First-principles data

hexagonal RuNbN₂ (P6̄m2) by DFT (r2SCAN) -> E_f -0.13 eV atom⁻¹